Calculated properties

DFT-r2SCAN predicts that orthorhombic potassium gold telluride K<sub>3</sub>Au<sub>4</sub>Te<sub>4</sub> (Pbam, orthorhombic) has a ΔH<sub>f</sub> of -0.6 eV atom⁻¹.

r2SCAN+rVV10 predicts that rhombohedral CsPt<sub>3</sub>In<sub>5</sub>Ga intermetallic (R-3m, rhombohedral) has a ΔH<sub>f</sub> of -0.5 eV atom⁻¹.

DFT-PBEsol predicts that orthorhombic CLu<sub>2</sub>SiY (Cmcm, orthorhombic) has a ΔH<sub>f</sub> of -0.5 eV atom⁻¹.

DFT-r2SCAN predicts that monoclinic osmium zinc aluminum germanide Os<sub>4</sub>ZnAl<sub>6</sub>Ge (P2, monoclinic) has a ΔH<sub>f</sub> of -0.5 eV atom⁻¹.

DFT-r2SCAN gives cubic BaKMoO<sub>6</sub>Rh (F-43m, cubic) a ΔH<sub>f</sub> of -2.1 eV atom⁻¹.

DFT-r2SCAN gives orthorhombic tungsten molybdenum nitride W<sub>32</sub>Mo<sub>2</sub>N<sub>35</sub> (Cmmm, orthorhombic) a ΔH<sub>f</sub> of -0.5 eV atom⁻¹.

DFT-r2SCAN gives trigonal B<sub>2</sub>Cu<sub>2</sub>I<sub>2</sub>O<sub>3</sub> (P321, trigonal) a ΔH<sub>f</sub> of -1.5 eV atom⁻¹.

DFT-HSE06 predicts that tetragonal Al<sub>2</sub>La<sub>2</sub>O<sub>12</sub>Sc<sub>2</sub>SiSr (I4<sub>1</sub>/acd, tetragonal) has a ΔH<sub>f</sub> of -3.4 eV atom⁻¹.

DFT-r2SCAN predicts that CoNi4Cu11 (R-3m) has a ΔH<sub>f</sub> of 0.0 eV atom⁻¹.

DFT-HSE06 gives rhombohedral lead manganese sulfide PbMn<sub>15</sub>S<sub>16</sub> (R-3m, rhombohedral) a ΔH<sub>f</sub> of -1.1 eV atom⁻¹.

DFT-r2SCAN predicts that tetragonal calcium bismuth oxide CaBi<sub>2</sub>O<sub>6</sub> (I4/m, tetragonal) has a ΔH<sub>f</sub> of -1.4 eV atom⁻¹.

DFT-r2SCAN predicts that InTi4N5 (C2/m) has a ΔH<sub>f</sub> of -1.6 eV atom⁻¹.

r2SCAN+rVV10 gives KLiSiB3 (R-3m) a ΔH<sub>f</sub> of -0.2 eV atom⁻¹.

DFT-PBEsol gives tetragonal hafnium antimonide Hf<sub>2</sub>Sb (I4/mmm, tetragonal) a ΔH<sub>f</sub> of -0.5 eV atom⁻¹.

r2SCANh predicts that Cd15Be4GaS20 (P1) has a ΔH<sub>f</sub> of -0.9 eV atom⁻¹.

DFT-r2SCAN predicts that rhombohedral Li<sub>2</sub>PdPtIn intermetallic (R3m, rhombohedral) has a ΔH<sub>f</sub> of -0.6 eV atom⁻¹.